Task: estimate the r²SCAN result for UNiGa5 (space group P4/mmm).
Answer: magnetic moment per atom 0.00 μB/atom

Task: estimate the r²SCAN result for PtRuHo₂ (space group P2₁/m, no. 11) (remark: 4f moments left out).
Answer: magnetic moment per atom 0.00 μB/atom